Calculated properties

Compound  Space group  Method  Tc obtained from the isotropic Eliashberg equations with the r²SCAN functional [K]  measured
P2SeTi3  P63/mmc  isotropic Eliashberg theory in r²SCAN  0.0  -
Cu2GaSr  R-3m  isotropic Eliashberg theory in r²SCAN  0.4  -
B6MgScTi  P6mm  isotropic Eliashberg theory in r²SCAN  0.0  -
Li2ScTiB6  P-6m2  isotropic Eliashberg theory in r²SCAN  2.4  -
Pd2BeB  Amm2  isotropic Eliashberg theory in r²SCAN  1.0  -
C3Mo2Ti2  R-3m  isotropic Eliashberg theory in r²SCAN  6.3  -
AuBa  Cmcm  isotropic Eliashberg theory in r²SCAN  0.1  -
Be4ZnSiC4  P-4m2  isotropic Eliashberg theory in r²SCAN  11.5  -
AgRa  Cmcm  isotropic Eliashberg theory in r²SCAN  0.0  -
La2LiMg3  R-3m  isotropic Eliashberg theory in r²SCAN  2.1  -
C2NbTi  P4/mmm  isotropic Eliashberg theory in r²SCAN  4.8  -
Na2S6Ta3  R32  isotropic Eliashberg theory in r²SCAN  0.8  -
ErPtGa5  P4/mmm  isotropic Eliashberg theory in r²SCAN  1.8  -
Li3MgSi4  C2  isotropic Eliashberg theory in r²SCAN  3.9  -
Bi2InSn  P-4m2  isotropic Eliashberg theory in r²SCAN  0.1  -
N4Ti6Zn  Cmcm  isotropic Eliashberg theory in r²SCAN  0.6  -
GeTi2  I4/mmm  isotropic Eliashberg theory in r²SCAN  6.6  -
PrZn2  Imma  isotropic Eliashberg theory in r²SCAN  4.6  -
TiNb2C3  C2/m  isotropic Eliashberg theory in r²SCAN  8.0  -
Bi2La  C2/m  isotropic Eliashberg theory in r²SCAN  0.3  -
rock-salt CTi  -  isotropic Eliashberg theory in r²SCAN  0.0  superconducting temperature = 1.1 K (half of normal resistance lost)
Mo3Re4W  Pmm2  isotropic Eliashberg theory in r²SCAN  16.7  -
Hf2S  P63/mmc  isotropic Eliashberg theory in r²SCAN  0.0  -
NdPbZn3  I4mm  isotropic Eliashberg theory in r²SCAN  0.1  -